G₀W₀@r2SCAN + r2SCAN relaxation energies run on β-Si3N4 in P63/m, Pt on Si's site (remark: spin-orbit coupling matters here, and is left out; less sure for a partly filled d or f shell; a charge may not be stable; the carriers may be the host's own; the host's gap may be too narrow; not converged with the cell's size; not checked against measurements) finished: transition level above valence band (+2/+1) = 0.18 eV